ordered Cd₀.₅Zn₀.₅S (112̄0) (space group P3m1, trigonal), 3.9 Å slab / DFT-LDA / calculated Eg (direct) 2.685 eV
B19 IrW (100) (space group Pmma, orthorhombic), 6.7 Å slab / DFT (PBEsol) / specific surface energy 3.12 J/m2
Al₂GaO₆Sc (space group R3, rhombohedral) / DFT (PBEsol) / density ρ 4.636 g/cm3 / average distance from each atom to its closest neighbor 1.899 Å / lattice constant a 4.979 Å / c 13.24 Å / mean Sc–neighbor distance (6 nearest neighbors) 2.114 Å / mean Ga–neighbor distance (6 nearest neighbors) 2.013 Å
BrPZn₂, atomically thin sheet / rev-vdW-DF2 (remark: doubtful) / electron affinity 4.13 eV
CSTa₂ (112̄0) (space group R3̄m, rhombohedral), 11.3 Å slab / SevenNet-0 (machine-learned potential) / specific surface energy 1.50 J/m2
AuInSn (space group Amm2, orthorhombic) / r2SCAN meta-GGA / lattice constant a 4.717 Å / b-axis lattice constant 9.284 Å / c 13.39 Å / density ρ 9.749 g/cm3 / average distance from each atom to its closest neighbor 2.852 Å / mean Sn–neighbor distance (4 nearest neighbors) 2.884 Å
Ge₅Sn (112̄0) (space group P3m1, trigonal), 8.4 Å layer with hydrogen surface passivation / rev-vdW-DF2 / calculated Eg (direct) 0.808 eV
ordered SnS₀.₅Se₀.₅ (space group R3̄m, rhombohedral), Br_Se defect, 1 out of 7 / DFT-LDA / calculated energy gap between occupied and unoccupied states 0.000 eV
rhombohedral BaTiO3 (space group R3m) / HSE06 hybrid DFT / calculated width of the largest electronic gap close to EF 3.750 eV / calculated energy gap between occupied and unoccupied states 3.750 eV [expt.: BaTiO3 (P4mm): band gap = 3.3 eV (n-type)]
zinc blende aluminum arsenide (110) (space group F4̄3m, cubic), 4.1 Å slab / HSE06 hybrid DFT / VBM depth below vacuum 6.13 eV [expt.: AlAs (F-43m): ionisation energy = 6 eV]
GeSb₂Se₄ (space group R3m, rhombohedral), atomically thin sheet, 2-layer stack / DFT-LDA / cleavage energy Ecl 0.38 J/m2
ordered Ge₁.₅Si₁.₅N₄ (space group R3, rhombohedral), neutral Geᵢ defect, 28 atoms per supercell / DFT (PBEsol) / calculated width of the largest electronic gap close to EF 1.290 eV / calculated energy gap between occupied and unoccupied states 1.290 eV
Bi₂Fe₂Rb (101) (space group I4/mmm, tetragonal), 3.5 Å slab / MACE-MPA-0 (machine-learned potential) / specific surface energy 0.54 J/m2
α-germanium monosulfide, Br_S defect, 6.25% Br doping, +1.2% biaxial strain in the (100) plane / rev-vdW-DF2 / calculated width of the largest electronic gap close to EF 1.168 eV / calculated energy gap between occupied and unoccupied states 0.000 eV [expt.: undoped GeS (B16, Pnma): band gap = 1.77 eV]
ordered Mg₀.₂₅Cd₀.₂₅Zn₀.₅O (010) (space group Amm2, orthorhombic), 11.8 Å slab / r²SCAN+rVV10 / vacuum work function 5.47 eV
ordered Cd₀.₈Hg₀.₂Te (100) (space group I4̄, tetragonal), 15.4 Å slab / PBE0@PBE / VBM depth below vacuum 5.94 eV
C₃Hf₂V (space group P2/m, monoclinic) / DFT-LDA / density of states within about 0.4 eV of the Fermi energy 0.351 states/eV per atom
hafnium orthosilicate (010) (space group Cmmm, orthorhombic), 6.5 Å slab / DFT (PBEsol) / specific surface energy 1.10 J/m2
4H-Ag (space group P63/mmc), (0001) surface, 16.3 Å film / PBE+D2 / vacuum work function 4.53 eV [expt.: Ag (Fm-3m): work function = 4.3 eV (approximate)]
Sr2ScVO6 (space group I4/m) / DFT (PBEsol) / calculated E_gap 1.41 eV
wurtzite zinc(II) oxide (101̄0), 11.4 Å slab / RPBE / calculated Eg (direct) 1.030 eV [expt.: bulk ZnO (P63mc): band gap = 3.2 eV (300 K)]
ordered GeS₀.₂₅Se₀.₂₅Te₀.₅ (space group Pm, monoclinic), atomically thin sheet, 2-layer stack / rev-vdW-DF2 (remark: doubtful) / electron affinity 4.38 eV
Sc2In3AlN6 (space group Pm), neutral Sc vacancy (site 1 of 2), 24-atom cell, from the pure elements / SevenNet-l3i5 (machine-learned potential) / energy of formation 6.74 eV
HfCoNiSi2 (space group C2/m) / WC (remark: doubtful: it includes the strain energy of another functional's geometry) / ΔHf -0.79 eV atom⁻¹
ordered W₀.₅Mo₀.₅S₂ (space group P6̄m2, hexagonal), As_S defect (next to 3 W), 6.25% As doping, -3% biaxial strain in the (0001) plane / PBE+D3(BJ) / lattice constant a 3.056 Å / c 12.23 Å / mean distance between the dopant and its 3 nearest neighbours 2.566 Å / lattice volume change on a per-atom basis 0.074 %
GePbSSe (100) (space group Pmn2₁, orthorhombic), 8.0 Å slab / DFT (PBE) / VBM depth below vacuum 4.59 eV
AsO₅Sb (space group C2/c, monoclinic) / SevenNet-l3i5 (machine-learned potential) / ΔHf -1.22 eV atom⁻¹
Ta, (110) film, about 14 Å thick, with W for the outermost Ta / r2SCAN meta-GGA / density of states within about 0.2 eV of the Fermi energy 1.105 states/eV per atom
C₃Ti₂V (space group Immm, orthorhombic) / PET-OMat-S (machine-learned potential) / ΔHf -0.75 eV atom⁻¹
ordered W₀.₅Mo₀.₅ (100) (space group Cmmm, orthorhombic), 9.4 Å slab / DFT (PBE) / density of states within about 0.2 eV of the Fermi energy 1.010 states/eV per atom
fcc iridium (001), 5.8 Å slab / DFT (PBEsol) / density of states within about 0.2 eV of the Fermi energy 1.179 states/eV per atom
Al₂InP₃ (112̄0) (space group P3m1, trigonal), 6.0 Å slab / PBE0@PBE / VBM depth below vacuum 6.36 eV